Simulation summary

* an N vacancy near the interface of pseudomorphic Al0.5Ga0.5N on GaN(0001), 6.2 Å into the GaN from interface 2, the N face, (000-1), of GaN against Al0.5Ga0.5N, at a site bonded to 4 Ga: HSE (remark: one site in one model; a metastable level; this method missed its lab check) structural relaxation energy after vertical charging, q = +2 to q = +1 0.94 eV